DFT results

Q: What does DFT-PBE give for Ni3Cu3Sn2 (No. 166) (pressure: 5 GPa)?
A: The ΔV/V_0 is -3.362 %.